Simulation summary

Q: What does r²SCAN give for a Ge substitutional on Si (Ge_{Si}) in 1H-CaAlSi (1 of 8 replaced)?
A: The substitution energy is -0.24 eV.

Q: What does r²SCAN give for a Ga substitutional on Si (Ga_{Si}) in Mg₂GeSiO₆ [R3, rhombohedral] (1 of 4 replaced) (remark: doubtful)?
A: The substitution energy is 5.14 eV.

Q: What does PBE give for an Au substitutional on Ni (Au_{Ni}) in NiAgCu₂Al₂ [P4mm, tetragonal] (1 of 4 replaced)?
A: The substitution energy is 0.40 eV.

Task: estimate the SevenNet-l3i5 (machine-learned potential) result for a Cl substitutional on O (Cl_{O}) (next to 2 Ge and 1 Si) in GeSiO₄ [Cmmm, orthorhombic] (1 of 16 replaced).
Answer: substitution energy 5.11 eV

Q: What does PET-OMat-S (machine-learned potential) give for an Al substitutional on Hg (Al_{Hg}) (site 2 of 3) in HgZnS₂ [P3m1, trigonal] (1 of 9 replaced)?
A: The substitution energy is -2.01 eV.

Q: What does PBEsol give for an In substitutional on Si (In_{Si}) (site 2 of 3) in Sn₂Si₃Ge₅ [Cm, monoclinic] (1 of 9 replaced) (remark: doubtful: it includes the strain energy of another functional's geometry)?
A: The substitution energy is 0.15 eV.

Task: estimate the PET-OMat-S (machine-learned potential) result for a Ge substitutional on Ga (Ge_{Ga}) (site 3 of 5) in InGa₅P₆ [P3m1, trigonal] (1 of 15 replaced).
Answer: substitution energy 1.10 eV

Q: What does LDA give for Al substituting for Sn in SnSi2Ge3 [P3m1] (1 in 4) (remark: doubtful: it includes the strain energy of another functional's geometry)?
A: The substitution energy is 0.08 eV.

Q: What does r2SCAN+D4 give for an I substitutional on Se (I_{Se}) (site 1 of 3) in InGa₃Se₃S [P3m1, trigonal] (1 of 12 replaced) (remark: doubtful)?
A: The substitution energy is 1.63 eV.

Task: estimate the r²SCAN result for F substituting for O (3-fold site) in BaCaTi2O6 [Amm2] (1 in 18) (remark: doubtful: it includes the strain energy of another functional's geometry).
Answer: substitution energy -0.36 eV

Q: What does PBE give for P substituting for C in Ca2Si3C [R32] (1 in 4)?
A: The substitution energy is -1.88 eV.

Task: estimate the r²SCAN result for K substituting for Rb in rock-salt RbH [Fm-3m] (1 in 27) (remark: doubtful).
Answer: substitution energy -0.02 eV

Task: estimate the PBE+D3(BJ) result for Te substituting for As in RbSr3AsSe2 [P4/mmm] (1 in 4).
Answer: substitution energy -1.59 eV

Q: What does SevenNet-l3i5 (machine-learned potential) give for Al substituting for Cd (site 2 of 3) in Mg2Cd3Te5 [Cm] (1 in 9)?
A: The substitution energy is 0.20 eV.

Task: estimate the PBEsol result for a Nb substitutional on Ta (Nb_{Ta}) in γ′-TaCo₃ (1 of 8 replaced).
Answer: substitution energy 0.28 eV

Task: estimate the rev-vdW-DF2 result for an O substitutional on P (O_{P}) (site 1 of 2) in BP [P3m1, trigonal] (1 of 18 replaced).
Answer: substitution energy -0.05 eV

Task: estimate the PET-MAD-S 1.6 (machine-learned potential) result for a F substitutional on N (F_{N}) (next to 2 Hf and 4 Zr) in HfZrN₂ [P4/mmm, tetragonal] (1 of 16 replaced).
Answer: substitution energy 0.36 eV

Task: estimate the LDA result for a Br substitutional on Se (Br_{Se}) (next to 3 Ge) in SnGeSe₂ [Pmn2₁, orthorhombic] (1 of 16 replaced) (remark: doubtful).
Answer: substitution energy -0.14 eV

Q: What does PBE give for an O substitutional on N (O_{N}) (next to 3 Ge and 1 Sn) in SnGe₂N₄ [Imma, orthorhombic] (1 of 16 replaced) (remark: doubtful: it includes the strain energy of another functional's geometry)?
A: The substitution energy is -2.13 eV.

Q: What does MS2 give for Se substituting for S in CdAl2S4 [I41/amd] (1 in 16) (remark: doubtful: it includes the strain energy of another functional's geometry)?
A: The substitution energy is 0.52 eV.

Q: What does WC give for F substituting for O (site 5 of 6) in CaFe2Si4O12 [C2] (1 in 24) (remark: not the ground state; doubtful: it includes the strain energy of another functional's geometry)?
A: The substitution energy is -0.39 eV.

Task: estimate the r2SCAN+D3(BJ)-ATM result for a Cu substitutional on Ag (Cu_{Ag}) (next to 12 Ag) in Ag₃Al₄ [I4/mmm, tetragonal] (1 of 15 replaced) (remark: doubtful: it includes the strain energy of another functional's geometry).
Answer: substitution energy 0.42 eV

Q: What does PBEsol give for an O substitutional on N (O_{N}) (next to 4 Si) in GeSi₅N₈ [R3̄m, rhombohedral] (1 of 16 replaced)?
A: The substitution energy is -0.35 eV.

Q: What does PET-MAD-S 1.6 (machine-learned potential) give for Hg substituting for Ag in AgInS2 [Fdd2] (under -1% of biaxial strain in the (110) plane, 1 in 8)?
A: The substitution energy is 0.61 eV.